Computed values

Formula  Space group  Functional  Result
AgCuPd2F8  P-1, no. 2  DFT-r2SCAN  saturation magnetisation μ_0M_s 0.15 T; degree of spin polarisation at the Fermi energy -100 %
Cr(NH3)4(OH)Cl2·2H2O  P-1, no. 2  r²SCAN+U+rVV10  on-site magnetic moment m_Cr 2.46 μB